Computed values

At the PBEsol ΔSCF on HSE06 geometries level, a Si atom (bonded to 4 O at 1.57 to 1.83 Å; 3.2 Å from the defect's centre; 1.8 Å into the amorphous SiO2 from the interface) at an O vacancy (charge +2; 0.5 Å into the monoclinic HfO2 from the interface) in a stack of monoclinic HfO2(001) on amorphous SiO2 (remark: atoms' shifts narrowly missed their lab check; one small model of the interface; atoms move off their sites; the frozen core made Si's shifts 12% too large in test molecules) shows a change in the same atom's Si 2p binding energy on introducing the defect of 1.08 eV, an initial-state term of ΔEB(Si 2p) relative to the same atom in the defect-free model of 1.06 eV and a final-state contribution to the Si 2p core-level shift relative to the same atom without the defect of 0.02 eV.

At the optB88-vdW//rev-vdW-DF2 level, the decomposition of surface-bound CCHCHCHCHCC to surface-bound CCCHCHCHCC and hydrogen adatom on Mo(110) (remark: not checked against measurements) shows a ΔEr (each adsorbed species calculated separately) of -0.16 eV.

According to r²SCAN, an O atom (bonded to 1 In and 3 Zn; to 1 In and 4 Zn without the defect; 2.96 Å from the defect) at interstitial H (charge -1; as a hydroxyl; nearest metals Zn at 2.2 Å, Zn at 2.3 Å, In at 2.5 Å, In at 2.6 Å and In at 2.6 Å) in indium zinc oxide (amorphous, 1 In per 3 Zn) (remark: not checked against measurements; a learned potential made the glass; it may ionize in a larger cell; metals trap two of the electrons, and in HSE06 such forms are almost never as stable as charge +1; includes a lasting rearrangement of the glass; without the cell's charged background, about 0.2 eV higher per unit of positive charge; with the core hole its sign may differ) has an initial-state O 1s core-level binding energy shift relative to the O average in the defect-free film of -0.12 eV and an initial-state O 1s core-level binding energy shift relative to the same atom in the defect-free structure of -0.04 eV.

According to rev-vdW-DF2, the band of the antisymmetric C-H stretch of CH3 bonded to C (12 modes per cell) at the reacting site after the step O-H* + Mo(NtBu)2(NMe2)2 → O-Mo(NtBu)2(NMe2)* + HNMe2 on hydroxylated (101) face of α-cristobalite SiO2 with 4.9 OH nm⁻² present as single silanols (cell covering 1.6 square nanometres) (remark: the product may have lower forms) has a mean length of the bonds involved in the stretch of 1.101 angstrom.

At the r²SCAN+rVV10 level, Bi_ad on free-standing ML 2H-MoS2 (remark: such values missed their lab check) shows an E(0/+1) - E_VBM of 0.66 eV, a donor ionization energy (0/+1) of 1.11 eV and a (+1/0) transition level referenced to vacuum of -5.50 eV.

At the ωB97X-D3(BJ) level, gaseous PMe2(iPr) (name: isopropyldimethylphosphine) shows a ZPVE of 4.653 eV.

At the harmonic transition-state theory on optB88-vdW//rev-vdW-DF2 level, the Al(CH3)2Cl2 + Rh(PF3)2 → Rh(CH3)(PF3)2 + Al(CH3)Cl2 reaction with all species adsorbed on Al/Rh-terminated RhAl(110) (remark: the same calculation in rev-vdW-DF2 missed its lab check on barriers) shows a log10 k_fwd (s⁻¹ per site, unit coverages) at 200 °C of -3.4, a log10 k_fwd (s⁻¹ per site, unit coverages) at 300 °C of -0.6, a log10 k_fwd (s⁻¹ per site, unit coverages) at 400 °C of 1.3 and a log10 kb (s⁻¹ per site, unit coverages) at 300 °C of 1.7.

At the PBEsol level, Au4 cluster on Ta(110) (lowest-lying isomer found, unreacted with the support) (remark: the same calculation in r2SCAN+rVV10 missed its lab check) shows an energy per atom to break the cluster up completely into isolated adatoms on the surface of 0.01 eV, a binding energy of one atom to the rest of the adsorbed cluster, relative to an isolated adatom (positive if bound) of 0.05 eV, a ΔE per atom relative to bulk metal of -0.86 eV, an average energy per atom needed to remove all atoms of the cluster from the surface to vacuum as free atoms of 4.59 eV and an E_2 + E_2 − EN (adsorbed clusters, N the total number of atoms) of 0.12 eV.

According to r²SCAN, an O atom (bonded to 4 Zn; 3.17 Å from the defect) at an O vacancy holding one H (charge +1; as H on metal; the missing O was bonded to 1 In, 1 Ga and 2 Zn; nearest metals Ga at 1.9 Å, Zn at 2.0 Å, Zn at 2.4 Å, In at 2.8 Å and Zn at 3.6 Å) in amorphous oxide with a metal composition of In:Ga:Zn = 1:3:6 (remark: not checked against measurements; a learned potential made the glass; without the cell's charged background, about 0.2 eV higher per unit of positive charge; with the core hole its sign may differ) has an initial-state O 1s core-level binding energy shift relative to the O average in the defect-free film of 0.15 eV and an initial-state O 1s core-level binding energy shift relative to the same atom in the defect-free structure of 0.18 eV.

According to PBE0-D3(BJ)//ωB97X-D3(BJ), the gas-phase dissociative electron attachment e⁻ + CuCp(PH3) → Cu(PH3) + Cp⁻ (remark: not checked against measurements) has a thermochemical threshold at 0 K of 1.75 eV.

At the PBEsol level, Pt migration along the Σ5 (210)[001] symmetric tilt grain boundary in fcc Cu (remark: the same calculation in r2SCAN missed its lab check) shows an activation energy for migration of the Pt–vacancy pair on Cu sites along [001] of 0.79 eV, an activation energy for migration of the Pt–vacancy pair on Cu sites along [1-20] of 0.85 eV, an energy barrier for Pt interstitial or interstitialcy migration along [001] of 1.26 eV and an energy barrier for Pt interstitial or interstitialcy migration along [1-20] of 1.65 eV.

According to scalar-relativistic Hartree-Fock, a free pair of neutral phosphorus and copper atoms (state: lowest found, energy reference: free atoms) (remark: not checked against measurements) has an interaction energy ΔE_int at 0.5 Å of 839.7 eV, an interaction energy ΔE_int at 0.6 Å of 487.7 eV, an interaction energy ΔE_int at 0.7 Å of 277.5 eV, an interaction energy ΔE_int at 0.8 Å of 157.8 eV, an interaction energy ΔE_int at 0.9 Å of 93.31 eV and an interaction energy ΔE_int at 1 Å of 57.69 eV.

At the r²SCAN level, S at an Al site of the [1-10] Σ9 (221) symmetric tilt grain boundary in RuAl with the CsCl structure (on the Al site under the strongest compression, 1 solute/0.80 nm²) (remark: not checked against measurements) shows an E_seg relative to a substitutional site in bulk RuAl (negative if bound) of -0.80 eV.

According to transition-state theory on rev-vdW-DF2//r²SCAN+rVV10, the reaction BH2* → BH* + H* (decomposition of an adsorbed fragment; the group's H moves to a surface Si atom that is three or more bonds from its site, and its B atom bonds to a surface Ge atom that is bonded to its site) at the two atoms of one dimer (Ge-BH2 and Ge-H) on Si(001)-(2×1), bare except at the reaction site (cell cross-section 2.36 nm² parallel to the surface) (remark: r2SCAN+rVV10 missed its lab check on barriers; a state with two lone dangling bonds may have a lower, spin-polarized form; the surface rearranged as it relaxed) has a lg(k/s⁻¹) at 400 °C of 2.7, a lg(k/s⁻¹) at 600 °C of 5.1, a lg(k/s⁻¹) at 800 °C of 6.6 and a lg(k/s⁻¹) at 1000 °C of 7.6.

At the B2GP-PLYP-D3(BJ)//ωB97X-D3(BJ) level, the gas-phase dissociative electron attachment e⁻ + HfMeF3 → HfF3 + CH3⁻ (remark: not checked against measurements) shows a thermochemical threshold at 0 K of 3.45 eV.

At the HSE06 level, the N-N pair (N_C–N_C) in C (carbon) in Fd-3m (ground-state structure at each charge state q) shows a lowest eigenvalue of the elastic dipole tensor in charge state 0 (positive for lattice expansion) of -8.3 eV, an intermediate principal elastic dipole component, charge 0 (sign convention: positive = expansive) of -8.3 eV and a largest principal value of the elastic dipole tensor in charge state 0 (positive for lattice expansion) of 28.3 eV.